Ru [P63/mmc], Cl-N pair (Cl off-centre on a vacant Ru site and interstitial N), 96-site supercell, 2.50 Å apart, sharing no host neighbours, Cl beside 3 Ru, N beside 5 Ru | DFT (r2SCAN) | change in the relaxation volume on pairing -1.2 Å³ | largest displacement of a host atom 0.17 Å | Bader charge of Cl -0.46 e | shortest Cl-Ru distance 2.20 Å | displacement of Cl off the lattice site 0.63 Å | Bader charge of N -1.03 e